According to HSE06 hybrid DFT, interstitial Al in trigonal Te in P3121 (remark: a lower state may be missing; a further charge may be stable; this method missed its lab check) has a minimum stable charge q$_{min}$ of 0.00 e. According to DD-RSH-CAM, copper replacing hafnium in triclinic ordered Hf$_{0.5}$Zr$_{0.5}$O$_2$ in P-1 (ordered phase of the alloy) (remark: a further charge may be stable; this method missed its lab check) has a minimum stable charge q$_{min}$ of -3 e. According to r2SCAN with HSE06 band edges, an aluminum interstitial defect in zircon-type HfSiO$_4$ (remark: a lower state may be missing; the guest may have taken a host atom's site; the carriers may be the host's own; a charge may not be stable) has a minimum stable charge q$_{min}$ of -3 e. At the DD-RSH-CAM level, substitutional copper in diamond cubic Si in Fd-3m (remark: a charge may not be stable; this method missed its lab check) shows a minimum stable charge q$_{min}$ of -2 e.